First-principles data

According to LAK on r2SCAN geometries, an O atom (bonded to 1 In and 2 Ga; 3.20 Å from the defect) at an O vacancy holding one H (charge -1; as H on metal; the missing O was bonded to 2 In and 1 Ga; nearest metals Ga at 2.1 Å, Ga at 2.3 Å, In at 2.6 Å, In at 2.8 Å and In at 3.5 Å) in amorphous InGaZnO4 (remark: such values missed their lab check; a learned potential made the glass; it may ionize in a larger cell; metals trap two of the electrons, and in HSE06 such forms are almost never as stable as charge +1) has a ¹⁷O quadrupolar coupling constant C_Q of 3.70 MHz.